Simulation summary

| Formula | Method | Remark | Thermodynamic threshold (T = 0 K) [eV] |
|---|---|---|---|
| gas-phase reaction e + NiI2 → NiI + I⁺ + 2e | CCSD(T)//ωB97X-D3(BJ) | not checked against measurements; includes a large, rough spin-orbit shift | 12.64 |